First-principles data

HISS gives substitutional In on an Hf site near the amorphous HfO2/amorphous InGaZn4O7 interface (d = 1.1 Å from interface 2 into a-HfO2, local coordination 6 × O) (remark: one site in one model; shallow levels aren't counted) a stable charge state q at EF = EV (amorphous InGaZn4O7) of 1 e and a stable charge state at the CBM of amorphous InGaZn4O7 of -1 e.